Computed values

tetragonal KLaIrO$_{4}$ [I4mm], ε$_{biax}$ = -0.75% in the (110) plane by PBEsol -> atomic volume 14 Å³/atom
NbMoSe$_{2}$Te$_{2}$, 2D sheet by PET-OMat-S (machine-learned potential) -> E$_{form}$ -0.6 eV per atom
tetragonal Co$_{2}$PtSi$_{6}$ [I4/mmm] by PBE -> lowest q = 0 optical phonon frequency ν$_{opt}$ (minus sign if imaginary) 102.9 cm-1
orthorhombic TiVO$_{4}$ [Imm2] by PBE -> ρ 3.960 g/cm3, avg. NN distance r$_{NN}$ 1.908 Å, lattice parameter along the a axis 3.689 Å, b 3.838 Å, lattice constant c 9.642 Å, shortest interatomic distance involving V 1.887 Å